{"formula": "a-InGaZnO4 (low density, 5.53 g/cc)", "case": "H atom (of a hydroxyl; nearest O at 0.965 and 2.54 Å; its O has In at 2.19 Å (which has 6 O), In at 2.20 Å (6 O)) at interstitial H (charge +1; as a hydroxyl; nearest metals In at 2.7 Å, In at 2.7 Å, Ga at 2.9 Å, In at 3.6 Å and Ga at 4.0 Å)", "xc": "HSE06 on r2SCAN geometries", "remark": "such values missed their lab check, which had only other elements; a learned potential made the glass", "NQCC C_Q for ²H [MHz]": 0.309, "EFG asymmetry parameter η": 0.04}
{"formula": "amorphous Ga-Zn-O with Ga:Zn = 5:1", "case": "H atom (neighbours Ga at 1.64 Å (which has 3 O), Ga at 1.94 Å (4 O); nearest O at 2.60 and 2.78 Å) at an O vacancy holding one H (charge +1; as H on metal; the missing O was bonded to 2 Ga and 1 Zn; nearest metals Ga at 1.9 Å, Ga at 2.0 Å, Ga at 3.2 Å, Ga at 3.3 Å and Zn at 3.5 Å)", "xc": "LAK on r2SCAN geometries", "remark": "such values missed their lab check, which had only other elements; a learned potential made the glass", "NQCC C_Q for ²H [MHz]": 0.073, "EFG asymmetry parameter η": 0.14}
{"formula": "amorphous indium gallium zinc oxide with an atomic ratio of In:Ga:Zn = 1:3:2", "case": "H atom (neighbours Ga at 1.63 Å (which has 3 O), Zn at 1.71 Å (3 O); nearest O at 2.50 and 2.77 Å; H at 2.27 Å) at an O vacancy holding two H (charge 0; as two H on metals; the missing O was bonded to 2 Ga and 1 Zn; nearest metals Ga at 1.9 Å, Ga at 2.0 Å, Zn at 2.2 Å, Ga at 3.1 Å and Ga at 3.2 Å)", "xc": "LAK on r2SCAN geometries", "remark": "such values missed their lab check, which had only other elements; a learned potential made the glass", "NQCC C_Q for ²H [MHz]": 0.097, "EFG asymmetry parameter η": 0.11}
{"formula": "amorphous In-Zn-O with In:Zn = 1:1", "case": "H atom (of a hydroxyl; nearest O at 1.017 and 1.50 Å; its O has Zn at 1.96 Å (which has 4 O), Zn at 2.03 Å (5 O), Zn at 2.07 Å (5 O)) at interstitial H (charge +1; as a hydroxyl; nearest metals Zn at 2.2 Å, Zn at 2.4 Å, Zn at 2.5 Å, In at 2.6 Å and In at 2.7 Å)", "xc": "HSE06 on r2SCAN geometries", "remark": "such values missed their lab check, which had only other elements; a learned potential made the glass; includes a lasting rearrangement of the glass", "NQCC C_Q for ²H [MHz]": 0.151, "EFG asymmetry parameter η": 0.05}
{"formula": "amorphous In-Ga-Zn oxide (In:Ga:Zn = 3:1:1)", "case": "H atom (neighbours Zn at 1.78 Å (which has 4 O), In at 1.79 Å (4 O); nearest O at 2.44 and 2.59 Å) at an O vacancy holding two H (charge 0; as two H on metals; the missing O was bonded to 2 In and 2 Zn; nearest metals Zn at 1.9 Å, In at 2.2 Å, Zn at 2.5 Å, In at 2.5 Å and Zn at 3.0 Å)", "xc": "r²SCAN", "remark": "such values missed their lab check, which had only other elements; a learned potential made the glass", "NQCC C_Q for ²H [MHz]": 0.058, "EFG asymmetry parameter η": 0.42}
{"formula": "amorphous In-Zn oxide (In:Zn = 1:5)", "case": "H atom (of a hydroxyl; nearest O at 0.969 and 2.08 Å; its O has Zn at 1.97 Å (which has 5 O), Zn at 2.03 Å (5 O), Zn at 2.10 Å (5 O)) at interstitial H (charge +1; as a hydroxyl; nearest metals Zn at 2.4 Å, Zn at 2.5 Å, Zn at 2.6 Å, Zn at 2.6 Å and Zn at 2.7 Å)", "xc": "HSE06 on r2SCAN geometries", "remark": "such values missed their lab check, which had only other elements; a learned potential made the glass; includes a lasting rearrangement of the glass", "NQCC C_Q for ²H [MHz]": 0.283, "EFG asymmetry parameter η": 0.03}
{"formula": "amorphous indium gallium zinc oxide with an atomic ratio of In:Ga:Zn = 2:2:1", "case": "H atom (neighbours Ga at 1.66 Å (which has 4 O), Zn at 1.81 Å (4 O); nearest O at 2.34 and 2.38 Å) at interstitial H (charge -1; as H on metal; nearest metals Ga at 1.7 Å, Zn at 1.8 Å, Zn at 2.7 Å, Ga at 3.0 Å and Ga at 3.1 Å)", "xc": "r²SCAN", "remark": "such values missed their lab check, which had only other elements; a learned potential made the glass; usually not the lowest form at this charge", "NQCC C_Q for ²H [MHz]": 0.046, "EFG asymmetry parameter η": 0.59}
{"formula": "amorphous indium gallium zinc oxide with an atomic ratio of In:Ga:Zn = 2:1:1", "case": "H atom (of a hydroxyl; nearest O at 0.979 and 1.99 Å; its O has Zn at 2.05 Å (which has 4 O), In at 2.23 Å (6 O), In at 2.25 Å (6 O)) at interstitial H (charge -1; as a hydroxyl; nearest metals In at 2.6 Å, Zn at 2.6 Å, In at 2.6 Å, In at 2.6 Å and Zn at 2.7 Å)", "xc": "r²SCAN", "remark": "such values missed their lab check, which had only other elements; a learned potential made the glass; it may ionize in a larger cell; metals trap two of the electrons, and in HSE06 such forms are almost never as stable as charge +1", "NQCC C_Q for ²H [MHz]": 0.250, "EFG asymmetry parameter η": 0.04}
{"formula": "amorphous In-Zn-O with In:Zn = 1:3", "case": "H atom (neighbours Zn at 1.78 Å (which has 3 O), In at 1.90 Å (4 O); nearest O at 2.74 and 2.75 Å) at an O vacancy holding one H (charge +1; as H on metal; the missing O was bonded to 1 In and 3 Zn; nearest metals In at 1.9 Å, Zn at 2.0 Å, Zn at 2.0 Å, Zn at 2.3 Å and Zn at 3.4 Å)", "xc": "r²SCAN", "remark": "such values missed their lab check, which had only other elements; a learned potential made the glass; includes a lasting rearrangement of the glass", "NQCC C_Q for ²H [MHz]": 0.057, "EFG asymmetry parameter η": 0.20}
{"formula": "amorphous indium gallium zinc oxide with an atomic ratio of In:Ga:Zn = 4:2:3", "case": "H atom (neighbours In at 1.94 Å (which has 5 O), In at 2.09 Å (5 O); nearest O at 2.64 and 2.72 Å) at an O vacancy holding two H (charge +2; as one H on metal and a hydroxyl; the missing O was bonded to 3 In and 1 Zn; nearest metals In at 2.0 Å, Zn at 2.1 Å, In at 2.3 Å, In at 2.7 Å and Ga at 3.1 Å)", "xc": "LAK on r2SCAN geometries", "remark": "such values missed their lab check, which had only other elements; a learned potential made the glass", "NQCC C_Q for ²H [MHz]": -0.027, "EFG asymmetry parameter η": 0.77}
{"formula": "amorphous indium gallium zinc oxide with an atomic ratio of In:Ga:Zn = 1:4:1", "case": "H atom (neighbours Zn at 1.58 Å (which has 4 O), Ga at 1.79 Å (4 O); nearest O at 2.38 and 2.43 Å) at interstitial H (charge -1; as H on metal; nearest metals Zn at 1.6 Å, Ga at 1.8 Å, Ga at 2.7 Å, Ga at 3.4 Å and Ga at 3.4 Å)", "xc": "r²SCAN", "remark": "such values missed their lab check, which had only other elements; a learned potential made the glass; usually not the lowest form at this charge", "NQCC C_Q for ²H [MHz]": 0.069, "EFG asymmetry parameter η": 0.36}
{"formula": "amorphous In-Ga-Zn oxide (In:Ga:Zn = 4:1:1)", "case": "H atom (neighbours Zn at 1.65 Å (which has 3 O), Ga at 1.74 Å (4 O); nearest O at 2.40 and 2.57 Å) at interstitial H (charge -1; as H on metal; nearest metals Zn at 1.7 Å, Ga at 1.7 Å, Zn at 2.3 Å, Zn at 2.7 Å and Ga at 3.1 Å)", "xc": "HSE06 on r2SCAN geometries", "remark": "such values missed their lab check, which had only other elements; a learned potential made the glass; usually not the lowest form at this charge", "NQCC C_Q for ²H [MHz]": 0.057, "EFG asymmetry parameter η": 0.66}